Simulation summary

strontium palladium oxide SrPd3O6 (space group Cmmm, orthorhombic) by r2SCAN -> formation enthalpy -1.09 eV atom⁻¹
Sb2O2S (space group Pnnm) by HSE06 -> formation enthalpy -0.80 eV atom⁻¹
Ba16Ag8Sc7GaO32 (space group I4/mmm) by r2SCAN -> formation enthalpy -2.65 eV atom⁻¹
URh2Sn intermetallic (space group I4/mmm, tetragonal) by r2SCAN -> formation enthalpy -0.56 eV atom⁻¹
LaAg2Bi2 intermetallic (space group Cmcm, orthorhombic) by r2SCAN -> formation enthalpy -0.52 eV atom⁻¹
thulium sulfide Tm3S2 (space group R-3m, rhombohedral) by r2SCAN -> formation enthalpy -1.78 eV atom⁻¹
berlinite (AlPO4) (space group P3121) by r²SCAN+rVV10 -> formation enthalpy -2.89 eV atom⁻¹; vs observed: formation enthalpy -1733.4 kJ/mol (berlinite, 298.15 K)
BaO8P2Sr2 (space group R-3m, rhombohedral) by r2SCAN -> formation enthalpy -3.15 eV atom⁻¹
thorium ruthenium boride ThRu3B2 (space group P6/mmm, hexagonal) by r2SCAN -> formation enthalpy -0.55 eV atom⁻¹
BaAl2Te4 (space group P4/nbm) by HSE06+D3 -> formation enthalpy -1.03 eV atom⁻¹
tungsten rhodium phosphide W23Rh48P (space group Pm, monoclinic), without spin polarization by r2SCAN -> formation enthalpy -0.26 eV atom⁻¹
TlAg15Ga16Se24S8 (space group P1) by HSE06 -> formation enthalpy -0.58 eV atom⁻¹
zinc beryllium oxide ZnBeO2 (space group Pna21, orthorhombic) by r2SCAN -> formation enthalpy -2.28 eV atom⁻¹
SrTa2Ir2 intermetallic (space group I4/mmm, tetragonal) by r2SCAN -> formation enthalpy -0.54 eV atom⁻¹
V2Pt3 intermetallic (space group I4/mmm, tetragonal) by PBEsol -> formation enthalpy -0.56 eV atom⁻¹
platinum selenide PtSe (space group P42/m, tetragonal) by r²SCAN+rVV10 -> formation enthalpy -0.36 eV atom⁻¹
Sc4Se5S (space group C2/m) by r²SCAN+rVV10 -> formation enthalpy -1.93 eV atom⁻¹
scandium nickel silicide ScNi27Si26 (space group Pm-3m, cubic) by r2SCAN -> formation enthalpy -0.26 eV atom⁻¹
niobium sulfide Nb3S2 (space group I4/mmm, tetragonal) by r²SCAN+D4 -> formation enthalpy -0.89 eV atom⁻¹
titanium aluminum bismuth antimonide TiAl31Bi16Sb16 (space group C2, monoclinic) by r²SCAN+rVV10 -> formation enthalpy -0.09 eV atom⁻¹
barium lead oxide Ba2PbO4 (space group Pbam, orthorhombic) by r2SCAN -> formation enthalpy -2.15 eV atom⁻¹
ordered MnCoGe0.25Si0.75 (space group Pm, monoclinic) by r2SCAN -> formation enthalpy -0.40 eV atom⁻¹
Bi2O10Se3 (space group C2/c, monoclinic) by r2SCAN -> formation enthalpy -1.01 eV atom⁻¹
barium ytterbium hafnium oxide Ba15YbHf16O48 (space group Cm, monoclinic) by r²SCAN0 -> formation enthalpy -3.69 eV atom⁻¹
Ga15Ge4Sb8Te4W (space group Cm, monoclinic) by r²SCAN+rVV10 -> formation enthalpy -0.09 eV atom⁻¹
ZrB6 (space group Pm-3m) by r2SCAN -> formation enthalpy -0.07 eV atom⁻¹
Ag8In8Te7Se8Cl (space group C2) by PBEsol -> formation enthalpy -0.28 eV atom⁻¹
Sn5Te6 (space group R-3m) by HSE06 -> formation enthalpy -0.24 eV atom⁻¹
Ru5Ir4 intermetallic (space group I4/mmm, tetragonal) by r2SCAN -> formation enthalpy -0.01 eV atom⁻¹
ordered Ag2BeSiTe3.875Se0.125 (space group P1, triclinic) by HSEsol -> formation enthalpy -0.25 eV atom⁻¹
scandium technetium silicide Sc2Tc3Si4 (space group P21/c, monoclinic) by r2SCAN -> formation enthalpy -0.82 eV atom⁻¹
Ba3Pd4P4 (space group Pmmm) by r2SCAN -> formation enthalpy -0.99 eV atom⁻¹